Simulation summary

crystal & space group & system & theory & remark & result \\
\hline
tantalum(IV) sulfide & R3̄m & tantalum-site bismuth (Bi_Ta), 1 in 8 & LDA & - & near-Fermi-level density of states (DOS, window half-width ≈ 0.4 eV) 0.442 states/eV per atom \\
(110) NiCo₂Rb₂S₄ surface & Fmmm & 4.9 Å film & vdW-DF2 & - & EA 3.12 eV \\
IrKS₂ & R3̄m & - & PBEsol & - & Debye temperature ΘD from the average sound velocity 323.2 K \\
CuAsSe₂ & - & thin (100)-oriented layer, about 8 Å thick (on the ordered crystal's own axes), with Sb for the outermost As & r2SCAN & - & theoretical energy band gap 0.44 eV \\
Ba2YS3 & - & (010) film, about 13 Å thick (on the ordered crystal's own axes), with O for the outermost S & HSE06 & - & near-Fermi-level density of states (DOS, window half-width ≈ 0.2 eV) 0.460 states/eV per atom \\
(100) CoSc₂Si₂ surface & P4/mbm & 6.1 Å film & r2SCAN+rVV10 & - & work function φ 3.47 eV \\
In₂Y₆NO & Fm3̄m & neutral oxygen vacancy (V_O), 40-atom cell & r2SCAN & - & near-Fermi-level density of states (DOS, window half-width ≈ 0.4 eV) 0.546 states/eV per atom \\
AlIrSc₂ & Fm3̄m & scandium-site yttrium (Y_Sc), 1 in 16 & TPSS & - & near-Fermi-level density of states (DOS, window half-width ≈ 0.4 eV) 0.444 states/eV per atom \\
TlNaS₃ & Cm & neutral thallium vacancy (V_Tl), 30-atom cell & TASK & - & theoretical largest energy gap near the Fermi level 1.778 eV; theoretical HOMO-LUMO energy gap ΔEHL 0.000 eV \\
(001) La₃PSe₂ surface & Immm & 19.2 Å film & HSEsol & - & work function φ 2.44 eV \\
AlCuNiNb & F4̄3m & - & HSE06 & doubtful: it includes the strain energy of another functional's geometry & ΔHf -0.29 eV atom⁻¹ \\
Ni₂RuMgC & P4/mmm & ruthenium-site iron (Fe_Ru), 1 in 6 & r2SCAN & - & spin polarisation of the electronic states near the Fermi level 8.28 %; M_tot per cell 1.384 μB; largest on-site spin moment 2.203 μB \\